With PBEsol, we obtain for randomly distributed Ir vacancies in iridium monosilicide (IrSi) in Pnma, orthorhombic (24% of Ir sites, equivalent to 12.0 per 100 total lattice sites) (remark: a cell changed shape, which a film might not allow) a shortest Ir–Ir distance of 2.75 Å, a minimum interatomic distance r_min for Ir-Si pairs of 2.25 Å and a shortest Si–Si distance of 2.33 Å.